GGA-PBEsol run on FeNb2S6 [No. 8], Cm configuration, 56% heteroatomic pairs (remark: doubtful: it includes the strain energy of another functional's geometry) finished: E − E(Cm order, 67% unlike pairs) = 35.98 meV per atom